Computed values

crystal & symmetry & system & method & remark & result \\
\hline
Au₃PdHf₂ & P4mm & Ti_Hf defect (next to 9 Au and 1 Pd), 1 in 8 & DFT (PBEsol) & - & N(E) within ~0.4 eV of EF 0.364 states/eV per atom \\
InPO4 & I-4 & - & BEEF-vdW & doubtful & mh* (harmonic average over directions) 4.462 m0 \\
AgCu2Al4 & I4mm & (100) surface, 4.1 Å film & EAM (force field) & doubtful: the cell's symmetry or starting geometry may have kept it from a lower structure & E_surf 1.35 J/m2 \\
Rh₅AgSe₈ & I4̄m2 & V_Rh⁰ defect (6-fold site), 28-atom cell & DFT (PBEsol) & - & N(E) within ~0.4 eV of EF 0.548 states/eV per atom \\
WSi3O8 & C222 & - & DFT (PBEsol) & doubtful: the cell and its end members may not have kept one structure & alloy formation enthalpy from the I41/amd parent compounds WO₂ and SiO₂ 235.8 meV atom⁻¹ \\
BaCu2Sb2 & P4/nmm & - & DFT (r2SCAN) & - & N(E) within ~0.2 eV of EF 0.344 states/eV per atom \\
Ni₄PtFe & P2/m & - & PET-OMat-S (machine-learned potential) & - & modulus of rigidity (Hill average) 94.35 GPa; VRH Young's modulus 215.8 GPa; Poisson's ratio νH in the Hill approximation 0.144; longitudinal sound velocity vl (polycrystalline) 4.467 km/s; transverse sound velocity vt of the polycrystalline aggregate 2.881 km/s; elastic Debye temperature θD 413.3 K \\
GaCo₂Ge₂ & P3̄m1 & (0001) facet, 14.1 Å film & hybrid DFT (HSE06) & - & calculated band gap 0.00 eV \\
Cu₂YLaSi₂ & P3̄m1 & - & AM05 & - & N(E) within ~0.2 eV of EF 0.390 states/eV per atom \\
InZrSb₂ & Amm2 & Y_Zr defect, 1 in 6 & DFT (r2SCAN) & - & energy of substitution -0.84 eV \\
CoMoNbTi & Imm2 & (010) facet, 8.5 Å film & PET-OMat-S (machine-learned potential) & - & E_surf 2.05 J/m2 \\
Ru₃Hf₅ & P4/mmm & Ir_Ru defect (site 1 of 2), 1 in 12 & r²SCAN+SOC & - & N(E) within ~0.4 eV of EF 0.672 states/eV per atom \\
Hf₃O & P6₃22 & (112̄0) facet, 8.3 Å film & r²SCAN+D3(BJ) & doubtful: it includes the strain energy of another functional's geometry & E_surf 2.92 J/m2 \\
Al₅Co & I4/mcm & V_Al⁰ defect (9-fold site), 24-atom cell & HLE17 & - & N(E) within ~0.4 eV of EF 0.352 states/eV per atom \\
TaMoC2 & P2 & - & r²SCAN+SOC & - & calculated band gap 0.00 eV \\
CdHfF6 & - & (001) film, about 8 Å thick & DFT (PBEsol) & - & unit-cell parameter a 5.960 Å; mean distance to the closest neighbouring atom 2.016 Å; thickness between the outermost atoms 8.447 Å \\
In₂Cu₂Sb & C2/m & Li_Cu defect, 1 in 12 & DFT (PBEsol) & doubtful & energy of substitution -0.85 eV \\
AlRu₄Ti₃ & Pmmm & - & DFT (r2SCAN) & - & unit-cell parameter a 3.057 Å; lattice constant b 4.290 Å; length of lattice vector c 8.613 Å \\
Sn₂V₂S₅Se₃ & Pm & As_Se defect (site 2 of 3), 1 in 6 & PBEsol+DMFT & - & largest screened d-shell local moment in the paramagnetic phase 1.399 μ_B; maximum short-time (τ = 0) d-shell moment 2.160 μ_B \\
Ge4Se3Te & P21/m & sheet, 2 layers & DFT (LDA) & - & IP 4.36 eV \\
CrMo₂W & F4̄3m & - & DFT (PBEsol) & - & modulus of rigidity (Hill average) 143.5 GPa; VRH Young's modulus 369.4 GPa; elastic tensor component C11 532.4 GPa; elastic tensor component C12 167.6 GPa; elastic tensor component C44 122.2 GPa; Poisson's ratio νH in the Hill approximation 0.287 \\
Ag₂TeS₂Se & Cmc2₁ & - & DFT (LDA) & - & mh* (harmonic average over directions) 1.033 m0 \\
Al₂Au₂Zr & P4/nmm & (100) facet, 6.1 Å film & r²SCAN+SOC & - & N(E) within ~0.2 eV of EF 0.584 states/eV per atom \\
IrTi₄Zr & C2/m & (100) facet, 12.1 Å film & DFT (r2SCAN) & - & mean distance to the closest neighbouring atom 2.530 Å; distance between the top and bottom atomic planes of the slab 10.97 Å; shortest interatomic distance 2.113 Å \\